DFT results

non-crystalline Y2Si2O7, reaction Y-O + NH3 → Y-NH2 + H-O of one molecule with one Y-O bond, at one 2.37 Å bond picked as typical, with the attacked Y bonded to 7 O, and the leaving O to 1 Si and 2 Y at angles of 87° and 129° to the bond / r2SCAN+rVV10 (remark: barely checked against measurements; a learned potential made the glass; other bonds change too; probably about 0.2 eV too low, to judge by coupled cluster on molecules; the search is unsure in glasses with a metal; the attacked bond doesn't fully break) / TS energy (relative to the isolated molecule and bare glass) 2.48 eV / transition-state energy above the molecule's lowest state beside the bond 0.73 eV
non-crystalline WO3, reaction W-O + NH3 → W-NH2 + H-O of one molecule with one W-O bond, at one 1.94 Å bond picked for a low transition state, with the attacked W bonded to 5 O, and the leaving O to 2 W at an angle of 105° to the bond / r2SCAN+rVV10 (remark: barely checked against measurements; a learned potential made the glass; other bonds change too; its cells are open ones, with large voids; probably about 0.2 eV too low, to judge by coupled cluster on molecules; the search is unsure in glasses with a metal; counted from a lower form of the glass) / TS energy (relative to the isolated molecule and bare glass) -0.68 eV
amorphous GeSe2, reaction Ge-Se + H2S → Ge-SH + H-Se of one molecule with one Ge-Se bond, mean over 3 typical bonds / r2SCAN on r2SCAN+rVV10 geometries (remark: barely checked against measurements; a learned potential made the glass; probably about 0.2 eV too low, to judge by coupled cluster on molecules; at some sites it includes a lasting rearrangement of the glass) / TS energy (relative to the isolated molecule and bare glass) 1.53 eV
amorphous sp²-BN, reaction B-N + H2S → B-SH + H-N of one molecule with one B-N bond, at one 1.48 Å bond picked for a low transition state and for a low product, with the attacked B bonded to 3 N, and the leaving N to 3 B at angles of 102° and 143° to the bond / r2SCAN on r2SCAN+rVV10 geometries (remark: barely checked against measurements; the glass is a bond-switching model; probably about 0.2 eV too low, to judge by coupled cluster on molecules; the highest of 2 saddles) / TS energy (relative to the isolated molecule and bare glass) 0.53 eV / transition-state energy above the molecule's lowest state beside the bond 0.65 eV